(CH3)2NNH2 on the hfac-covered Rh(111) surface (1.3 hfac nm⁻²), 1.57 nm² cell, hfac: hexafluoroacetylacetonate by rev-vdW-DF2 -> closest N(ads)–Rh(surf) contact 2.11 Å, C–N bond length in the adsorbate 1.48 Å, internal N-N bond length of the adsorbate 1.49 Å